LAK on r2SCAN geometries predicts that an O atom (bonded to 2 Ga and 1 Zn; 2.65 Å from the defect) at interstitial H (charge -1; as a hydroxyl; nearest metals Zn at 2.5 Å, Ga at 2.5 Å, Zn at 2.6 Å, Ga at 2.8 Å and Ga at 3.0 Å) in amorphous GaZnO_x (Ga/Zn = 5/1) (remark: such values missed their lab check; a learned potential made the glass; metals trap two of the electrons) has an oxygen-17 quadrupolar coupling C_Q of 5.20 MHz.
HSE06 on r2SCAN geometries gives an O atom (bonded to 4 Zn; to 3 Zn without the defect; 3.28 Å from the defect) at interstitial H (charge +1; as a hydroxyl; nearest metals Ga at 2.5 Å, Zn at 2.5 Å, Zn at 2.8 Å, Ga at 3.0 Å and Zn at 3.3 Å) in amorphous GaZnO_x (Ga/Zn = 1/2) (remark: such values missed their lab check; a learned potential made the glass; includes a lasting rearrangement of the glass) an oxygen-17 quadrupolar coupling C_Q of 2.45 MHz.
HSE06 on r2SCAN geometries gives an O atom (bonded to 1 In and 2 Ga; 3.36 Å from the defect) at an O vacancy (charge +2; the missing O was bonded to 2 Ga and 1 Zn; nearest metals Ga at 1.9 Å, Zn at 2.1 Å, Ga at 2.6 Å, Ga at 3.4 Å and Ga at 3.4 Å) in amorphous In-Ga-Zn oxide (In:Ga:Zn = 1:4:1) (remark: such values missed their lab check; a learned potential made the glass; includes a lasting rearrangement of the glass) an oxygen-17 quadrupolar coupling C_Q of 4.88 MHz.
r2SCAN gives an O atom (bonded to 4 In at 2.15 to 2.37 Å) in amorphous InGaO_x (In/Ga = 3/1) (sample 6, generated by quenching, no defect introduced) (remark: such values missed their lab check; a learned potential made the glass) an oxygen-17 quadrupolar coupling C_Q of -2.30 MHz and an electric field gradient asymmetry parameter of 0.34.
HSE06 on r2SCAN geometries gives an O atom (bonded to 1 In, 1 Ga and 1 Zn at 1.85 to 2.08 Å) in amorphous mixed oxide of indium, gallium and zinc in the atomic proportions 1:1:2 (sample 7, generated by quenching, no defect introduced) (remark: such values missed their lab check; a learned potential made the glass) an oxygen-17 quadrupolar coupling C_Q of 4.14 MHz.
LAK on r2SCAN geometries predicts that an O atom (bonded to 3 In and 1 Zn; 2.98 Å from the defect) at an O vacancy (charge +2; the missing O was bonded to 2 In and 2 Zn; nearest metals In at 2.1 Å, Zn at 2.4 Å, In at 2.6 Å, Zn at 2.8 Å and Zn at 2.8 Å) in amorphous mixed oxide of indium, gallium and zinc in the atomic proportions 5:1:3 (remark: such values missed their lab check; a learned potential made the glass; includes a lasting rearrangement of the glass) has an oxygen-17 quadrupolar coupling C_Q of -1.75 MHz.
LAK on r2SCAN geometries predicts that an O atom (bonded to 1 In and 3 Zn; 2.82 Å from the defect) at an O vacancy (charge +2; the missing O was bonded to 2 In and 2 Zn; nearest metals Zn at 2.2 Å, Zn at 2.7 Å, In at 2.8 Å, In at 3.0 Å and Zn at 3.1 Å) in amorphous InZnO_x (In/Zn = 1/2) (remark: such values missed their lab check; a learned potential made the glass; the sign means little, as η is near 1) has an oxygen-17 quadrupolar coupling C_Q of -2.22 MHz.
HSE06 on r2SCAN geometries gives an O atom (bonded to 2 Ga and 1 Zn; 2.66 Å from the defect) at an O vacancy (charge 0; the missing O was bonded to 2 Ga and 1 Zn; nearest metals Zn at 1.3 Å, Ga at 1.6 Å, Ga at 2.8 Å, Ga at 3.2 Å and Ga at 3.5 Å) in amorphous GaZnO_x (Ga/Zn = 2/1) (remark: such values missed their lab check; a learned potential made the glass; includes a lasting rearrangement of the glass) an oxygen-17 quadrupolar coupling C_Q of 4.22 MHz.
HSE06 on r2SCAN geometries gives an O atom (bonded to 3 Ga; 3.45 Å from the defect) at interstitial H (charge -1; as H on metal; nearest metals Ga at 1.5 Å, Ga at 2.7 Å, Ga at 2.8 Å, Ga at 2.9 Å and Ga at 3.1 Å) in amorphous InGaO_x (In/Ga = 1/5) (remark: such values missed their lab check; a learned potential made the glass; usually not the lowest form at this charge) an oxygen-17 quadrupolar coupling C_Q of 5.13 MHz.
HSE06 on r2SCAN geometries gives an O atom (bonded to 2 Ga and 1 Zn at 1.82 to 2.03 Å) in amorphous GaZnO_x (Ga/Zn = 1/1) (sample 7, generated by quenching, no defect introduced) (remark: such values missed their lab check; a learned potential made the glass) an oxygen-17 quadrupolar coupling C_Q of 5.93 MHz.
HSE06 on r2SCAN geometries gives an O atom (bonded to 1 In and 2 Zn; 3.53 Å from the defect) at an O vacancy (charge +2; the missing O was bonded to 1 In and 3 Zn; nearest metals Zn at 1.7 Å, Zn at 1.9 Å, Zn at 2.5 Å, In at 2.7 Å and Zn at 3.3 Å) in amorphous InZnO_x (In/Zn = 1/5) (remark: such values missed their lab check; a learned potential made the glass; includes a lasting rearrangement of the glass) an oxygen-17 quadrupolar coupling C_Q of -3.17 MHz.
LAK on r2SCAN geometries predicts that an O atom (bonded to 1 In, 2 Ga and 1 Zn; 3.30 Å from the defect) at an O vacancy with one H 3.7 Å away (charge +1; as H on metal; the missing O was bonded to 3 In and 2 Zn; the metals nearest to the vacant site are Zn at 2.2 Å, In at 2.2 Å, In at 2.3 Å, In at 2.5 Å and Zn at 2.5 Å) in amorphous In-Ga-Zn oxide (In:Ga:Zn = 2:1:3) (remark: such values missed their lab check; a learned potential made the glass; the sign means little, as η is near 1) has an oxygen-17 quadrupolar coupling C_Q of 3.12 MHz.
r2SCAN predicts that an O atom (bonded to 2 In, 1 Ga and 1 Zn; 3.97 Å from the defect) at interstitial H (charge -1; as a hydroxyl; nearest metals Zn at 2.4 Å, In at 2.7 Å, In at 2.8 Å, In at 2.8 Å and Ga at 3.4 Å) in amorphous mixed oxide of indium, gallium and zinc in the atomic proportions 4:2:3 (remark: such values missed their lab check; a learned potential made the glass; it may ionize in a larger cell; metals trap two of the electrons, and in HSE06 such forms are almost never as stable as charge +1; includes a lasting rearrangement of the glass) has an oxygen-17 quadrupolar coupling C_Q of -3.28 MHz and an electric field gradient asymmetry parameter of 0.16.
LAK on r2SCAN geometries gives an O atom (neighbours Ga at 1.80 Å (which has 4 O), In at 2.09 Å (5 O), In at 2.17 Å (6 O); 2.52 Å from the defect) at an O vacancy holding one H (charge -1; as H on metal; the missing O was bonded to 1 In and 3 Ga; nearest metals Ga at 1.4 Å, Ga at 2.0 Å, Ga at 2.3 Å, In at 3.1 Å and Ga at 3.3 Å) in amorphous InGaO_x (In/Ga = 1/2) (remark: such values missed their lab check; a learned potential made the glass; metals trap two of the electrons, and in HSE06 such forms are almost never as stable as charge +1) an oxygen-17 quadrupolar coupling C_Q of 4.28 MHz and an electric field gradient asymmetry parameter of 0.68.
HSE06 on r2SCAN geometries predicts that an O atom (bonded to 3 Ga; 3.14 Å from the defect) at an O vacancy (charge +2; the missing O was bonded to 3 Ga; nearest metals Ga at 1.9 Å, Ga at 2.4 Å, Ga at 2.7 Å, Ga at 3.0 Å and Ga at 3.2 Å) in amorphous Ga2O3 (remark: such values missed their lab check; a learned potential made the glass) has an oxygen-17 quadrupolar coupling C_Q of 5.92 MHz.
LAK on r2SCAN geometries gives an O atom (bonded to 1 In, 1 Ga and 1 Zn; to 1 In, 2 Ga and 1 Zn without the defect; 2.70 Å from the defect) at an O vacancy (charge 0; the missing O was bonded to 1 In and 2 Zn; nearest metals Zn at 1.6 Å, Zn at 1.7 Å, In at 1.8 Å, Zn at 2.8 Å and In at 3.0 Å) in amorphous mixed oxide of indium, gallium and zinc in the atomic proportions 1:1:4 (remark: such values missed their lab check; a learned potential made the glass) an oxygen-17 quadrupolar coupling C_Q of 3.93 MHz.
r2SCAN predicts that an O atom (bonded to 3 In and 1 Zn; 3.36 Å from the defect) at an O vacancy with one H 2.2 Å away (charge -1; as H on metal; the missing O was bonded to 2 In and 1 Zn; the metals nearest to the vacant site are Zn at 1.7 Å, In at 2.0 Å, In at 2.4 Å, Zn at 2.9 Å and Ga at 3.5 Å) in amorphous mixed oxide of indium, gallium and zinc in the atomic proportions 2:1:2 (remark: such values missed their lab check; a learned potential made the glass; metals trap two of the electrons, and in HSE06 such forms are almost never as stable as charge +1) has an oxygen-17 quadrupolar coupling C_Q of 2.45 MHz and an electric field gradient asymmetry parameter of 0.89.
HSE06 on r2SCAN geometries gives an O atom (bonded to 3 In and 1 Zn at 2.04 to 2.22 Å) in amorphous mixed oxide of indium, gallium and zinc in the atomic proportions 3:2:1 (sample 7, generated by quenching, no defect introduced) (remark: such values missed their lab check; a learned potential made the glass) an oxygen-17 quadrupolar coupling C_Q of 3.68 MHz.
LAK on r2SCAN geometries predicts that an O atom (bonded to 1 Ga and 3 Zn; 2.83 Å from the defect) at an O vacancy holding two H (charge 0; as two H on metals; the missing O was bonded to 2 Ga and 1 Zn; nearest metals Ga at 1.8 Å, Zn at 2.0 Å, Ga at 2.8 Å, Zn at 3.2 Å and Zn at 3.3 Å) in amorphous GaZnO_x (Ga/Zn = 1/5) (remark: such values missed their lab check; a learned potential made the glass; includes a lasting rearrangement of the glass) has an oxygen-17 quadrupolar coupling C_Q of -2.93 MHz.
r2SCAN gives an O atom (bonded to 2 In and 1 Ga; 2.59 Å from the defect) at an O vacancy holding one H (charge +1; as H on metal; the missing O was bonded to 2 In and 1 Ga; nearest metals Ga at 1.9 Å, In at 2.1 Å, In at 2.4 Å, Ga at 3.0 Å and In at 3.1 Å) in amorphous InGaO_x (In/Ga = 2/1) (remark: such values missed their lab check; a learned potential made the glass) an oxygen-17 quadrupolar coupling C_Q of 2.91 MHz and an electric field gradient asymmetry parameter of 0.29.
LAK on r2SCAN geometries gives an O atom (bonded to 3 Ga; 2.92 Å from the defect) at an O vacancy (charge 0; the missing O was bonded to 2 In and 1 Ga; nearest metals Ga at 1.5 Å, In at 2.4 Å, In at 2.5 Å, Zn at 2.9 Å and Ga at 2.9 Å) in amorphous mixed oxide of indium, gallium and zinc in the atomic proportions 2:3:1 (remark: such values missed their lab check; a learned potential made the glass) an oxygen-17 quadrupolar coupling C_Q of 4.92 MHz.
r2SCAN gives an O atom (bonded to 1 In and 2 Zn at 1.91 to 2.09 Å) in amorphous mixed oxide of indium, gallium and zinc in the atomic proportions 3:1:1 (sample 8, generated by quenching, no defect introduced) (remark: such values missed their lab check; a learned potential made the glass) an oxygen-17 quadrupolar coupling C_Q of 4.87 MHz and an electric field gradient asymmetry parameter of 0.81.
r2SCAN predicts that an O atom (bonded to 1 In and 3 Zn at 2.01 to 2.11 Å) in amorphous InZnO_x (In/Zn = 2/1) (sample 6, generated by quenching, no defect introduced) (remark: such values missed their lab check; a learned potential made the glass) has an oxygen-17 quadrupolar coupling C_Q of -3.06 MHz and an electric field gradient asymmetry parameter of 0.31.
HSE06 on r2SCAN geometries gives an O atom (bonded to 1 In and 3 Ga; 3.93 Å from the defect) at interstitial H (charge +1; as a hydroxyl; nearest metals Ga at 2.5 Å, In at 2.6 Å, Ga at 2.6 Å, Ga at 2.7 Å and In at 2.8 Å) in amorphous In-Ga oxide (In:Ga = 1:1) (remark: such values missed their lab check; a learned potential made the glass; includes a lasting rearrangement of the glass) an oxygen-17 quadrupolar coupling C_Q of 3.07 MHz.
r2SCAN predicts that an O atom (bonded to 2 In and 2 Zn; 3.43 Å from the defect) at interstitial H (charge +1; as a hydroxyl; nearest metals Zn at 2.3 Å, Zn at 2.4 Å, Zn at 2.5 Å, Zn at 2.8 Å and In at 3.3 Å) in amorphous InZnO_x (In/Zn = 1/3) (remark: such values missed their lab check; a learned potential made the glass; includes a lasting rearrangement of the glass) has an oxygen-17 quadrupolar coupling C_Q of 1.93 MHz and an electric field gradient asymmetry parameter of 0.43.
r2SCAN predicts that an O atom (bonded to 2 In and 2 Zn; 3.49 Å from the defect) at interstitial H (charge +1; as a hydroxyl; nearest metals Zn at 2.3 Å, Zn at 2.3 Å, In at 2.5 Å, In at 2.6 Å and In at 2.7 Å) in amorphous InZnO_x (In/Zn = 5/1) (remark: such values missed their lab check; a learned potential made the glass) has an oxygen-17 quadrupolar coupling C_Q of 3.82 MHz and an electric field gradient asymmetry parameter of 0.15.
r2SCAN predicts that an O atom (bonded to 2 In and 2 Ga; 3.93 Å from the defect) at interstitial H (charge -1; as a hydroxyl; nearest metals Zn at 2.3 Å, Ga at 2.6 Å, In at 2.7 Å, In at 2.7 Å and In at 2.8 Å) in amorphous mixed oxide of indium, gallium and zinc in the atomic proportions 1:2:1 (remark: such values missed their lab check; a learned potential made the glass; metals trap two of the electrons, and in HSE06 such forms are almost never as stable as charge +1; includes a lasting rearrangement of the glass) has an oxygen-17 quadrupolar coupling C_Q of 3.83 MHz and an electric field gradient asymmetry parameter of 0.80.
HSE06 on r2SCAN geometries predicts that an O atom (bonded to 4 In; 2.58 Å from the defect) at interstitial H (charge -1; as a hydroxyl; nearest metals In at 2.5 Å, In at 2.7 Å, In at 2.9 Å, In at 2.9 Å and In at 3.1 Å) in amorphous In2O3 (remark: such values missed their lab check; a learned potential made the glass; the structure isn't a minimum in HSE06; it may ionize in a larger cell; metals trap two of the electrons, and in HSE06 such forms are almost never as stable as charge +1) has an oxygen-17 quadrupolar coupling C_Q of 4.14 MHz.
HSE06 on r2SCAN geometries gives an O atom (bonded to 1 In and 3 Zn; 3.42 Å from the defect) at an O vacancy (charge +2; the missing O was bonded to 4 Zn; nearest metals Zn at 2.3 Å, Zn at 2.4 Å, Zn at 2.4 Å, Zn at 3.3 Å and Zn at 3.4 Å) in amorphous InGaZnO4 (remark: such values missed their lab check; a learned potential made the glass) an oxygen-17 quadrupolar coupling C_Q of 3.88 MHz.
LAK on r2SCAN geometries gives an O atom (bonded to 2 Ga and 2 Zn; to 1 Ga and 2 Zn without the defect; 3.80 Å from the defect) at an O vacancy with one H 3.6 Å away (charge -1; as H on metal; the missing O was bonded to 4 Zn; the metals nearest to the vacant site are Zn at 1.6 Å, In at 1.6 Å, Zn at 1.9 Å, Zn at 3.3 Å and Zn at 3.5 Å) in amorphous mixed oxide of indium, gallium and zinc in the atomic proportions 1:3:6 (remark: such values missed their lab check; a learned potential made the glass; metals trap two of the electrons, and in HSE06 such forms are almost never as stable as charge +1) an oxygen-17 quadrupolar coupling C_Q of 1.71 MHz.
LAK on r2SCAN geometries gives an O atom (bonded to 4 In; to 3 In and 1 Ga without the defect; 3.35 Å from the defect) at an O vacancy (charge 0; the missing O was bonded to 3 In and 1 Ga; nearest metals Ga at 1.5 Å, In at 2.2 Å, In at 2.2 Å, In at 2.8 Å and In at 3.6 Å) in amorphous mixed oxide of indium, gallium and zinc in the atomic proportions 10:1:1 (remark: such values missed their lab check; a learned potential made the glass; the structure isn't a minimum in HSE06; includes a lasting rearrangement of the glass) an oxygen-17 quadrupolar coupling C_Q of 2.15 MHz.